Calculated properties

According to r2SCAN+U, monoclinic Fe(SeO3)F (space group P21/c) has a G of 36 GPa and a Young's modulus E of 93 GPa.
According to r2SCAN, Reuss's bound at 300 K, tetragonal Sr2VO4 (space group I4/mmm) has a r2SCAN Reuss-averaged bulk modulus at 300 K of 132.5 GPa.
According to r2SCAN, with independent particles, monoclinic CaFe3Al9 (space group C2/m) has an imaginary refractive index k of the film at 193 nm of 2.50 and a 193 nm refractive index (RI) of the film of 0.96.
According to r2SCAN+rVV10, the (001) surface of Hf2ZrN4 (space group Cmcm) has a γ_surf of 1.89 J m⁻².